1. Pt2CuAl (P4/mmm, No. 123), Ta_Al defect, 1 out of 8: r2SCAN average DOS within approximately ±0.4 eV of the Fermi level 0.231 states/eV per atom
2. MgLaIr2Ge2 (P-3m1), Zr substituting for La, 1 in 6: PBEsol average DOS within approximately ±0.4 eV of the Fermi level 0.613 states/eV per atom
3. MgZrCo4 (F-43m, No. 216), In_Mg defect, 1 out of 4: HSE06 average DOS within approximately ±0.4 eV of the Fermi level 0.386 states/eV per atom, near-E_F spin polarization 0.11 %, maximum local spin moment 1.938 μB
4. Y2Pt4Ga3Si (P-4m2, No. 115), As_Si defect, 1 out of 4: HSE06 average DOS within approximately ±0.4 eV of the Fermi level 0.319 states/eV per atom
5. NbCrB8 (C2/m, No. 12): SOGGA11 average DOS within approximately ±0.4 eV of the Fermi level 0.255 states/eV per atom, largest normal-mode wavenumber at the simulation cell's Brillouin-zone center 882.6 cm^-1
6. Ta2VRh (P42/mmc, No. 131): SG4 average DOS within approximately ±0.4 eV of the Fermi level 0.884 states/eV per atom
7. TaIr7 (Fm-3m, No. 225), Vac_Ta[0] defect, periodic cell with 32 atoms: OFR2 average DOS within approximately ±0.4 eV of the Fermi level 0.810 states/eV per atom
8. δ′-dititanium nitride, Al_Ti defect, doped with 5% aluminum: HSE06 average DOS within approximately ±0.4 eV of the Fermi level 0.304 states/eV per atom